Q: What does PBEsol give for a 2D sheet of ZrPtS₂Se₂ (in-plane strain: +1.5%, biaxial) (remark: doubtful)?
A: The electron affinity is 4.83 eV.

Task: estimate the GFN1-xTB (tight binding) result for 4H-Cu in P63/mmc.
Answer: single-crystal elastic constant C44 13.04 GPa

Q: What does PBEsol give for cubic NiSc in #221 (remark: without LO-TO splitting)?
A: The highest optical phonon frequency at Γ is 200 cm⁻¹.

Q: What does PBEsol+D3(BJ) give for monoclinic GaAl₃P₃As in #8 (ε_biax = +1% in the (001) plane)?
A: The orientationally averaged effective hole mass (harmonic average) is 0.265 m0.

Q: What does PBE+U give for triclinic Na₃Mn₂FeO₆ in #2?
A: The heat of formation is -1.94 eV/atom.

Q: What does LDA give for tetragonal CaSrSn₂O₆ in #123?
A: The bulk modulus K is 175 GPa.

Task: estimate the B3LYP result for rhombohedral ScBi₂GaO₆ in #146 (uniaxial strain ∥ [0001]: -1.5%).
Answer: theoretical energy gap 4.63 eV

Q: What does PET-OMAD-S (machine-learned potential) give for tetragonal Zn₃S₂Te in #119 (remark: without LO-TO splitting)?
A: The highest optical phonon frequency at Γ is 300 cm⁻¹.

Task: estimate the PBE result for orthorhombic FeNi₂Pb₂ in #62.
Answer: cell length a 7.356 Å, lattice constant b 5.337 Å and c lattice constant 8.728 Å

Task: estimate the rev-vdW-DF2 result for monoclinic SnTiSe₃Te in #11.
Answer: heat of formation -0.61 eV/atom

Q: What does PBE give for tetragonal IrPdGe in #129 (remark: doubtful: it includes the strain energy of another functional's geometry)?
A: The heat of formation is -0.17 eV/atom.

Task: estimate the GFN1-xTB (tight binding) result for a 2D sheet of WMoS₄ (in-plane strain: +0.5%, biaxial).
Answer: electron band mass 0.49 m0